First-principles data

Q: What does HISS give for an O vacancy near the SiO2/strained-Si0.5Ge0.5(001) interface, strain set by Si (site in the amorphous SiO2 film, 1.8 Å off interface 1, CN = 2 (Si)) (remark: one site in one model; shallow levels aren't counted)?
A: The equilibrium defect charge state across the full band gap of Si0.5Ge0.5 is 0.00 e.

Task: estimate the TASK result for Ge on Si's site near the interface of pseudomorphic Si0.5Ge0.5 on Si(001) (depth 2.0 Å in Si (interface 1), site coordinated by 4 Si) (remark: one site in one model; shallow levels aren't counted).
Answer: equilibrium defect charge state across the full band gap of Si0.5Ge0.5 0.00 e